DFT results

Task: estimate the HSE06+D3 result for monoclinic AlBiSe [P21/m, no. 11].
Answer: lattice constant a 6.349 Å, lattice constant b 3.967 Å, lattice constant c 7.509 Å, density 5.736 g/cm³, mean distance to the nearest neighbour 2.535 Å and β of the conventional cell 105.4 °

Q: What does r2SCAN give for Na2ZnSiSe4 [I-4]?
A: The formation energy is -0.96 eV/atom.

Q: What does HSEsol give for monoclinic C18H16S2 [P21/c, no. 14] (external pressure of 1.5 GPa)?
A: The theoretical smallest direct gap is 3.368 eV.

Q: What does rSCAN give for CsRb3Cd4O2Te4 [P1] (remark: doubtful: it includes the strain energy of another functional's geometry)?
A: The formation energy is -1.05 eV/atom.

Q: What does PET-OMat-S (machine-learned potential) give for rhombohedral Cu6Fe2NiSc3 [R-3m, no. 166]?
A: The formation energy is -0.15 eV/atom.

Q: What does PBEsol give for monoclinic CaFeO6Si2 [C2/c, no. 15] (in the ferromagnetic phase)?
A: The largest spin moment on one atom is 3.397 μB.

Q: What does HSE06 give for orthorhombic Cu2GeSSe2 [Cmc21, no. 36] (under +1.12% shear between [100] and [010])?
A: The theoretical band gap is 1.15 eV.

Task: estimate the PBEsol result for trigonal F3Pt [P321, no. 150].
Answer: density of states within about 0.4 eV of the Fermi level 0.427 states/eV per atom

Task: estimate the Stillinger-Weber (force field) result for monoclinic Cd2HgSe4Zn [Pm, no. 6].
Answer: lowest optical phonon at the zone centre (negative if imaginary) 61.99 cm⁻¹

Task: estimate the r2SCAN result for tetragonal Ag2CaSe4 [I41/a, no. 88].
Answer: volume 24.7 Å³/atom

Q: What does r2SCAN+rVV10 give for Zr3Mo3Ge2Si [P-62m]?
A: The density of states within about 0.2 eV of the Fermi level is 1.019 states/eV per atom.

Task: estimate the MS-B86bl result for cubic GaHfNiPd [F-43m, no. 216].
Answer: formation energy -0.66 eV/atom